crystal & space group & functional & result \\
\hline
LiC2O2 & C2/m & HSE & calculated band-gap energy 3.70 eV \\
AuLiCs2Cl6 & I4/mmm & r²SCAN & r2SCAN-calculated ε_inf 3.70 \\
NaRhGeO4 & P-6 & r2SCANh & average volume per atom 10.0 Å³ per atom \\
MgS2O6 & R-3 & r²SCAN & ΔH_f -1.77 eV/atom \\